perovskite phase of KNbO3, -2% biaxially strained (110) film, Amm2 structure, pseudocubic axes ordered a ≤ b, single domain, 0 K, at fixed strain | r²SCAN+rVV10 with PBEsol's Born charges and ε∞ (remark: this method missed its lab check; the cell is polar, so this may be a frozen ferroelectric's response) | min. principal dielectric constant (static): 26.7 | median eigenvalue of the static permittivity tensor εs: 34.1 | ε_static (largest eigenvalue): 191
surface reaction MoF5(a) → MoF4(a) + F(a) on the Si termination of Mo3Si(110) in the presence of 17.7 preadsorbed Si atoms per nm², lateral cell area: 1.35 nm² | r²SCAN+rVV10//rev-vdW-DF2 (remark: the same calculation in rev-vdW-DF2 missed its lab check on clean surfaces' barriers; the barrier may be too high, as the path starts above the reactants' lowest state; the surface itself rearranges; the search may have missed a lower arrangement of the layer; the barrier may be too low, as DFT didn't follow the whole path) | apparent activation energy relative to the gas-phase reactant: -1.96 eV | transition-state energy relative to that on the clean surface, both referenced to the gas phase: 0.93 eV